Computed values

formula  symmetry  case  method  remark  result
Mo(110)/m-HfO₂(010)/Mo(110) MIM stack  -  O vacancy (4.0 Å into the monoclinic HfO2(010) from the electrode's outer plane; nearest its centre are Hf at 2.1 Å, Hf at 2.2 Å and Hf at 2.3 Å) in a stack  PBEsol on r2SCAN geometries  atoms' shifts narrowly missed their lab check; one small model of the interface  initial-state shift in the 1s binding energy of one oxygen atom caused by the defect centered 3.7 Å away -0.05 eV; initial-state O 1s core-level shift (CLS) in binding energy due to the defect for a single atom at 3.8 Å from its centre (lower in value of 2 inequivalent sites there) -0.04 eV; change in O 1s binding energy on introducing the defect (initial-state model, single atom, higher in value of 2 kinds of site 3.8 Å from the defect centre) 0.04 eV
pristine Ir(111) slab  -  band of the C-H stretch of CH3 bonded to C (the lower in wavenumber of 2 such; one mode per cell) at the reacting site after the step Pt(MeCp)Me3 → Pt(MeCp)Me2* + Me*, A_cell = 1.0 nm²  r2SCAN+rVV10  other bonds also changed, which the equation doesn't show; the product may have lower forms  average length of the stretching bonds 1.109 Å; longitudinal interatomic force constant (Cartesian IFC) of the bond 25.2 eV/Å²
m-zirconium oxide  -  native zirconium interstitial, M_tot = 1 μ_B at q = +3, M_tot = 0 μ_B at q = +2  HISS  such values missed their lab check  vertical optical emission energy, conduction band to defect, charge +3 before capture 0.97 eV; vertical optical ionization energy, electron to the conduction band, initial charge state +2 2.59 eV
carbon substituting for oxygen near the interface of amorphous HfO₂ on amorphous InGaZnO₄  -  distance from interface 1 into the amorphous InGaZnO₄: 6.7 Å  DFT (r2SCAN)  one site in one model; one charge is only metastable; the glass itself may hold the carrier; includes a wider rearrangement of the stack; an unsure charge correction; the same calculation in HSE06 missed its lab check  thermodynamic transition level ε(+6/+2) relative to the valence band maximum of amorphous InGaZnO₄ 2.11 eV
cubic CdS (cadmium(II) sulfide)  F4̄3m, No. 216  tensile loading in the [100] direction, uniaxial stress state  DFT-PBEsol  the same calculation in r2SCAN missed its lab check; in r2SCAN an instability sets in before the peak  theoretical tensile strength, taken at the first true-stress peak 22.6 GPa
interstitial Li near the interface of HfO2/SiO2 on Si(001) (model 2)  -  2.3 Å into the amorphous SiO2 from interface 3, the second interface of SiO2 with HfO2, bonded to 2 O at charge +1  HISS  one site in one model; shallow levels aren't counted  single stable charge state over the full range of E_F in the Si gap 1 e
4H-carborundum  -  scandium-phosphorus pair (Sc_Si–P_C), most stable configuration of each charge state  hybrid DFT (HSE06)  not checked against measurements  lowest principal value of the force dipole tensor at defect charge q = +1, Fermi level at the top of the valence band (positive when it dilates the crystal) 15.5 eV; intermediate principal value of the elastic dipole tensor (positive = expansive) for charge state +1, Fermi level at the VBM 34.5 eV; highest elastic dipole principal value for the defect with charge +1, Fermi level at the top of the valence band (expansion positive) 35.0 eV
C  Fd-3m  Ge on C's site next to Mg on C's site, net spin 1 μB at charge +1 and 0 μB at charge 0  DD-r2SCAN  it has rearranged away from the named sites; such barriers missed their lab check, and real ones can be far lower  Marcus barrier for valence-band hole capture by the 0 charge state 0.25 eV
wurtzite aluminium nitride  P6₃mc, No. 186  sulfur-beryllium pair (S_N–Be_Al), most stable configuration of each charge state  hybrid DFT (HSE06)  not checked against measurements  defect relaxation volume in charge state +1 at E_F = E_VBM 9.6 Å^3; relaxation volume (charge state +1, electron reservoir at the CBM) 16.6 Å^3; dE_f/dε_∥ ((001) biaxial strain, tension positive, charge state +1, E_F = E_VBM) -92 meV/%; dE_f/dε for uniaxial stress ∥ [100] (ε > 0 in tension, q = +1, E_F = E_VBM, min. over orientations) -44 meV/%; max ∂E_form/∂ε for [100] uniaxial stress, tension positive, maximum taken over orientations, charge state q = +1, ε_F = VBM -10 meV/%
cubic Cu (copper)  Fm3̄m, No. 225  decohesion at a (100) layer of iridium atoms substituting for copper, Γ_Ir = 3.92 nm⁻² (1 per 4 primitive 2D cells), cell charge q = 0, cleaved between atomic planes spaced by 1.79 Å  DFT (r2SCAN)  -  rigid-body separation energy E_sep at a crack opening of 0.25 Å 0.308 J m⁻²; rigid-body separation energy E_sep at a crack opening of 0.45 Å 0.786 J m⁻²; rigid-body separation energy E_sep at a crack opening of 0.56 Å 1.078 J m⁻²; rigid-body separation energy E_sep at a crack opening of 0.65 Å 1.318 J m⁻²; rigid-body separation energy E_sep at a crack opening of 0.9 Å 1.941 J m⁻²; rigid-body separation energy E_sep at a crack opening of 1.4 Å 2.856 J m⁻²
an O vacancy near the interface of SiO2 on Si(111)  -  2.4 Å into the amorphous SiO2 from interface 1, at a site bonded to 2 Si  HISS  one site in one model; the carrier is trapped on other atoms nearby; its rebonding leaves an atom further out short of a bond; the same calculation in HSE06 missed its lab check  effective Hubbard correlation energy U of the defect at charge +1 -0.48 eV
rutile TiO2  P42/mnm  Ir on Ti's site, net spin 2 μB at charge +1 and 1 μB at charge 0  hybrid DFT (HSE06)  depends on the cell's size  ΔQ (+1/0) 2.68 amu^½ Å; largest atomic displacement between the +1 and 0 charge states 0.09 Å
V interstitial in a-W₅₀Si₂₀N₃₀  -  starting positions at the largest voids, after relaxation, mean over sites  PBEsol on r2SCAN geometries  not checked against measurements; a learned potential made the glass; the glass settled further at some sites  incorporation energy with respect to bulk V -1.05 eV
amorphous InGaZnO_x (In/Ga/Zn molar ratio 5/1/6)  -  O atom (neighbours Zn at 1.91 Å (which has 4 O), In at 2.06 Å (5 O), In at 2.16 Å (6 O)), defect-free quenched configuration #7, spectral broadening 1 eV, measured ZnO peak used as the energy calibration standard  LAK with a full core hole on r2SCAN geometries  such values missed their lab check; a learned potential made the glass  oxygen K-edge XAS onset (0.25 Mb cross-section threshold) 531.50 eV; centroid energy of the O K-edge absorption spectrum between 528 and 548 eV 538.03 eV; position of the 1st of 2 absorption peaks at the O K edge 533.9 eV; energy of the 2nd of 2 peaks in the O K-edge XANES 537.3 eV
H₃PO₄-mediated Si–N bond cleavage in the Si(NH₂)₂F-NHSiH₃ cluster model of SiN_x in water  -  1 M etchant, 6 more waters treated explicitly, associative channel  ωB97M-V/SMD//B3LYP-D4  this method missed its lab check  E_el(INT3, adduct) − E_el(separated reactants) -145.1 kJ/mol; ΔE_elec of hydrogen-transfer TS4 relative to infinitely separated reactants -133.4 kJ/mol; E_rel of intermediate 4 (adduct, electronic energy, zero at isolated reactants) -159.8 kJ/mol; electronic energy of TS5 relative to separated reactants, H transfer -159.9 kJ/mol; electronic energy of the fifth intermediate (adduct) relative to the separated reactants -197.1 kJ/mol; relative electronic energy of TS6 (Si-N breaking) vs. separated reactants -154.4 kJ/mol
tetragonal Ru₂Al₃  I4/mmm, No. 139  osmium incorporated on the aluminum sublattice, lowest-energy inequivalent site  PBEsol on r2SCAN geometries  not checked against measurements  heat of solution of osmium (references: bulk Os and bulk Al) 2.58 eV
wurtzite BeO  P63mc  Ti migration by the interstitial mechanism, path: the lowest for long-range travel within one plane, charge +2  DFT (r2SCAN)  not checked against measurements  migration energy 1.22 eV; ΔV_m (> 0 if the migration barrier rises under compression) -0.6 Å^3
cleavage of SiH₃CH₃* into SiH₂CH₃* + H* on a tetragonal MoSi₂(112) slab terminated by Si and pre-covered by 6.5 CH₃ per nm²  -  lateral cell area: 1.24 nm²  harmonic transition-state theory on optB88-vdW//rev-vdW-DF2  the same calculation in rev-vdW-DF2 missed its lab check on clean surfaces' barriers; the surface itself rearranges; the layer rearranges into a lower form than its reference; the layer has a lower arrangement that the search missed; the barrier may be far too high, as the path may not begin at the reactant's lowest pose; counts from the reactant's rearranged layer; the top may be too high, as its layer is in a higher form than the reactant's; may include a further rebuilding of the surface; the barrier may be far too high, as the top wasn't joined to the reactant; no saddle, as the path falls straight to the products  base-10 logarithm of the forward reaction rate constant in s⁻¹ at 200 °C 2.6; base-10 logarithm of the forward reaction rate constant in s⁻¹ at 300 °C 4.0; base-10 logarithm of the forward reaction rate constant in s⁻¹ at 400 °C 5.0
[Ce(NO₃)(OH)(H₂O)₆]²⁺(aq)  -  distorted capped square antiprismatic, singlet, ligand bound by 2 O; ligand, in any protonation state: nitrate  B3LYP-D4/C-PCM with no outer waters  -  shortest bond length d(Ce–O) between the Ce centre and the ligand 2.561 Å; longest Ce–O bond to the ligand 2.573 Å; Ce–OH bond length 2.047 Å; length of the shortest Ce–OH₂ bond 2.485 Å; longest Ce–water bond distance 2.555 Å
amorphous SiO₂ with 4.1×10¹⁴ OH/cm²  -  reaction O-H* + O-SbCl2* → (O)2SbCl* + HCl (later ligand exchange; following O-H* + SbCl3 → O-SbCl2* + HCl; the grafted Sb is bonded to one O of the surface), lateral cell area of 1.45 nm²  HSE06-D3(BJ)//r2SCAN+rVV10  r2SCAN+rVV10 missed its lab check on barriers; one patch of a glass that a learned potential made  activation barrier, largest rise from a minimum to a saddle 0.93 eV; barrier of the reverse reaction, largest rise from a local minimum to a saddle point 0.52 eV
one Cu adatom on the Ti(0001) surface biaxially compressed by 3%  -  -  DFT-PBEsol  the program warned about an electronic state; the clean slab's structure differs between functionals  shortest adatom–Ti bond length at the saddle point of the hop with the lowest activation energy 2.46 Å; adatom height at the transition state of the easiest hop, relative to the clean surface's outermost atom 1.47 Å; abs(m_s) of the adatom from Hirshfeld partitioning, saddle point of the lowest-barrier hop 0.00 μB
fluorine in-diffusion at Nb(110)  -  1.6 × 10¹⁴ F atoms/cm², from the preferred adsorption site to the preferred site up to 2.15 Å below the surface  r2SCAN+rVV10 on rescaled rev-vdW-DF2 geometries  not checked against measurements  zero-point-exclusive overall barrier height 3.84 eV
IrO2  P42/mnm  dissolved Y, rich limits set by the pure elements or spontaneous vacancies, ignoring other compounds  DFT (r2SCAN)  this method missed its lab check; this route is in doubt  Q (V_Ir mechanism, equilibrium, Ir-rich, from the most stable site) 8.15 eV; activation energy for Ir-vacancy-mediated diffusion at equilibrium under O-rich conditions, referenced to the most stable site 5.29 eV
zinc-blende InP  F-43m  O on P's site next to P on In's site, charge +3, atom: In with 3 P at 2.50 to 2.51 Å, 2.9 Å from the defect  r2SCAN ΔSCF  such values missed their lab check, which had only other elements; one k-point can split like atoms by about 0.3 eV  change in indium 3d binding energy from its perfect-crystal value 1.17 eV; In 3d initial-state CLS vs. defect-free bulk 1.19 eV; ΔE_B(In 3d) due to final-state effects (vs. the pristine host) -0.02 eV
single Cu adatom at a square-microfacet (A-type) step on the Os(0001) surface  -  -  DFT-PBEsol  the same calculation in r2SCAN+rVV10 missed its lab check on barriers  diffusion barrier for hops on the terrace above the step 0.164 eV; hopping activation energy along the base of the step 0.682 eV; downhill hopping barrier across the step, from the upper edge 0.290 eV; additional step-edge barrier for hopping down, taken as descent saddle energy minus terrace saddle energy 0.087 eV
gas-phase ligand exchange Ru(EtCp)(dmpd) + AlCl3 → Ru(EtCp)Cl + Al(dmpd)Cl2  -  dmpd: 2,4-dimethylpentadienyl  ωB97M-V//ωB97X-D3(BJ)  -  Eckart tunneling coefficient of the highest-lying transition state at 100 °C 1; Eckart tunneling coefficient of the highest-lying transition state at 200 °C 1; Eckart tunneling coefficient of the highest-lying transition state at 300 °C 1; Eckart tunneling coefficient of the highest-lying transition state at 400 °C 1
(Na, Nb) co-substituted perovskite CaTiO₃ (1 Na on Ca sites and 1 Nb on Ti sites per 8 formula units)  -  single quasi-random supercell, zero stress  HSE06 on r2SCAN+rVV10 geometries  not checked against measurements; the perovskite cell's tilts and polarity may come from its cation order  ΔE_f w.r.t. 0.875 CaTiO₃ + 0.125 NaNbO₃ (both perovskite) 20.8 meV per formula unit
amorphous In-Zn-O with In:Zn = 1:1  -  O atom (bonded to 3 In and 1 Zn at 1.99 to 2.38 Å), quenched sample no. 7, free of defects  r2SCAN with semicore states  such values missed their lab check; a learned potential made the glass; the sign means little, as η is near 1  ¹⁷O C_Q 2.04 MHz
monoclinic InGaZnO₄ (indium gallium zinc oxide)  P2/m, No. 10  zinc-tungsten pair (Zn_Ga–W_In), Ga and Zn ordered in rows, charge +1, spin 1/2, on the In site with 6 O at a mean 2.19 Å, about C1 symmetry, nucleus: Zn with 5 O at 1.96 to 2.25 Å, part of the defect, 3.68 Å from the atom with the most spin  hybrid DFT (HSE06)  -  ⁶⁷Zn electric quadrupole coupling e²qQ/h 20.0 MHz; EFG asymmetry (V_xx − V_yy)/V_zz 0.13; spin density integrated over the atom's Voronoi cell 0.000 electrons
amorphous In-Ga-Zn oxide (In:Ga:Zn = 2:3:1)  -  O atom (bonded to 1 In and 2 Ga at 1.87 to 2.17 Å), defect-free, quenched sample 4  LAK on r2SCAN geometries  such values missed their lab check; a learned potential made the glass  ¹⁷O C_Q 4.17 MHz
gas-phase dissociative ionization e⁻ + SeH(NHtBu) → Se(NHtBu)⁺ + H + 2 e⁻  -  -  r2SCAN-D4//ωB97X-D3(BJ)  not checked against measurements  E_th (thermochemical, 0 K) 10.38 eV
sphalerite zinc telluride  -  germanium incorporated on the zinc sublattice, M_tot = 0 μ_B at q = +2, M_tot = 1 μ_B at q = +1  hybrid DFT (HSE06)  such values missed their lab check  reorganisation energy λ for q = +2, starting at the q = +1 equilibrium geometry 0.31 eV; Huang–Rhys factor for lattice relaxation after the charge-state change +1 → +2, evaluated in charge state +2 19; effective vibrational energy ħΩ of the charge +2 state along the +2/+1 configuration coordinate 15 meV; reorganisation energy λ for q = +1, starting at the q = +2 equilibrium geometry 0.33 eV; Huang–Rhys factor for lattice relaxation after the charge-state change +2 → +1, evaluated in charge state +1 21; effective vibrational energy ħΩ of the charge +1 state along the +2/+1 configuration coordinate 15 meV